At the LAK on r2SCAN geometries level, a Ga atom (bonded to 5 O; to 4 O without the defect; 3.33 Å from the defect) at an O vacancy (charge +2; the missing O was bonded to 1 Ga and 2 Zn; nearest metals Zn at 2.2 Å, Zn at 2.4 Å, Ga at 2.5 Å, Ga at 2.7 Å and Ga at 2.7 Å) in amorphous InGaZnO4 (cooled at 270 K/ps) (remark: such values missed their lab check; a learned potential made the glass; includes a lasting rearrangement of the glass) shows a gallium-71 quadrupolar coupling C_Q of 27.9 MHz.